r2SCAN with HSE06 band edges predicts that a native In interstitial in In₂(CN₂)₃ (R3̄c, No. 167) (at the chemical potentials of the host's decomposition phases) (remark: further charges may be stable) has a formation energy in the +3 charge state with the Fermi level at the valence band maximum of -4.26 eV, a formation energy in the +2 charge state with the Fermi level at the valence band maximum of -2.48 eV and a formation energy in the +1 charge state with the Fermi level at the valence band maximum of -1.07 eV. r2SCAN with HSE06 band edges predicts that antisite N on the F sublattice in Ba₂BN₂F (Pnma, No. 62) (at the chemical potential limit most favorable to the defect) has a formation energy in the 0 charge state with the Fermi level at the valence band maximum of 3.28 eV, a formation energy in the -1 charge state with the Fermi level at the valence band maximum of 4.34 eV and a formation energy in the -2 charge state with the Fermi level at the valence band maximum of 6.56 eV.